Simulation summary

At the r²SCAN+rVV10 level, the SO₂/monoclinic ZrO₂(1̄11) adsorption system, bare surface (molecular adsorption, coverage 0.75 nm⁻²) shows a min. d(O–Zr), adsorbate O to surface Zr of 2.21 angstrom, a min. d(S–O), adsorbate S to surface O of 1.60 angstrom and a largest-magnitude change in S-O bond length on adsorption (signed) of 0.089 angstrom.
At the rev-vdW-DF2 level, SiH2OCH3 adsorbed on Si-terminated ZrSi2(021) (axes c < a < b) shows a minimum bond length from adsorbed-species oxygen to surface zirconium of 2.35 angstrom, a shortest bond from adsorbate Si to surface Si of 2.31 angstrom, a minimum bond length from adsorbed-species silicon to surface zirconium of 3.31 angstrom, an internal C-H bond length of the adsorbate of 1.10 angstrom, an internal C-O bond length of the adsorbate of 1.44 angstrom and an internal O-Si bond length of the adsorbate of 1.71 angstrom.